r²SCAN predicts that an O atom (bonded to 2 Ga and 1 Zn; 2.77 Å from the defect) (the lower in shift of 2 such) at interstitial H (charge -1; as H on metal; nearest metals Ga at 1.6 Å, Ga at 2.7 Å, Zn at 3.0 Å, Zn at 3.0 Å and Ga at 3.1 Å) in a-Ga-Zn-O (cation ratio Ga:Zn = 2:1) (remark: not checked against measurements; a learned potential made the glass; usually not the lowest form at this charge; without the cell's charged background, about 0.2 eV higher per unit of positive charge; with the core hole its sign may differ) has an initial-state O 1s binding energy relative to the average for oxygen in the defect-free film of -0.35 eV and an initial-state chemical shift of the O 1s XPS binding energy from the same atom's defect-free value of -0.10 eV.

r²SCAN predicts that an O atom (bonded to 1 In and 3 Ga; 2.95 Å from the defect) at an O vacancy (charge 0; the missing O was bonded to 2 In and 2 Ga; nearest metals Ga at 1.6 Å, In at 2.1 Å, Ga at 2.2 Å, In at 2.4 Å and Ga at 3.4 Å) in a-In-Ga-O (cation ratio In:Ga = 2:1) (remark: not checked against measurements; a learned potential made the glass; the structure isn't a minimum in HSE06; with the core hole its sign may differ) has an initial-state O 1s binding energy relative to the average for oxygen in the defect-free film of -0.08 eV and an initial-state chemical shift of the O 1s XPS binding energy from the same atom's defect-free value of -0.08 eV.